DFT results

crystal & space group & functional & conduction-band effective mass [m0] \\
\hline
rhombohedral Fe2 O6 Sc1 Ti1 & R3 & r2SCAN+U & 8.60 \\
triclinic C$_{38}$H$_{30}$S$_{2}$ & P$\bar{1}$ & r2SCAN+rVV10 & 12.00 \\
monoclinic As1 Mg1 P1 Si1 & Cc & r2SCAN meta-GGA & 0.36 \\
orthorhombic K1 Na1 Po1 & Pnma & r2SCAN+rVV10 & 0.18 \\
W(PO4)F & C2/c & r2SCAN+U & 3.80 \\
Tl2PaSb2S6 & C2/m & r2SCAN+rVV10 & 0.70 \\
monoclinic As1 Hg1 Na3 & P2$_{1}$/m & r2SCAN+rVV10 & 0.18 \\
Sr2LaMoO6 & C2/m & r2SCAN+U & 1.30 \\
C15H15F3N4O2 & P-1 & r2SCAN+rVV10 & 5.00 \\
BiO(NO3) & Pcca & r2SCAN+rVV10 & 1.60 \\
rhombohedral Br6 K1 Na1 Pb2 & R3 & r2SCAN+rVV10 & 0.87 \\
Zn3CoFe8O16 & P-4m2 & r2SCAN+U & 2.40 \\
tetragonal La2 Mn2 O3 Se2 & I4/mmm & r2SCAN meta-GGA & 1.10 \\
orthorhombic S3 Ti1 & Cmcm & r2SCAN+rVV10 & 0.89 \\
rhombohedral Br8 Cd1 Cs3 Tl3 & R$\bar{3}$m & r2SCAN+rVV10 & 0.81 \\
monoclinic As2 S1 Se2 & C2/m & r2SCAN+rVV10 & 0.22 \\